First-principles data

Q: What does HSEsol give for Ti₆C₃S₂ (space group C2/m) (+2% biaxial strain in the (100) plane)?
A: The density of states within about 0.4 eV of the Fermi energy is 0.355 states/eV per atom, the E_strained − E_unstrained is 9.542 meV atom⁻¹ and the mean in-plane stress (negative in compression) is 5.950 GPa.

Q: What does GGA-PBEsol give for Sr₂Co₄CuSb₃ (space group P-4m2) (on the lattice of Sr2Rh4CuSb3)?
A: The density of states within about 0.2 eV of the Fermi energy is 1.020 states/eV per atom, the spin polarization near E_F is -22.40 % and the maximum local spin moment is 0.714 μB.